Simulation summary

According to DFT (PBEsol), Rb4Te3Se (Pm) has a lowest optical phonon at the zone centre (negative if imaginary) of 22.68 cm⁻¹, an onset of strong absorption (10 per μm) of 1.579 eV, a reflectance at 589 nm of 29.86 %, a refractive index at 589 nm of 2.263, an extinction coefficient at 589 nm of 1.503 and a refractive index at 193 nm of 1.449.
According to DFT (r2SCAN), NbWCN (Pm) (-1.5% biaxial strain in the (001) plane) has a lattice constant a of 5.349 Å, a lattice constant b of 3.124 Å, a lattice constant c of 6.045 Å, a density of 9.952 g/cm³, a mean distance to the nearest neighbour of 1.982 Å and a shortest distance from W to its first shell of neighbours of 1.944 Å.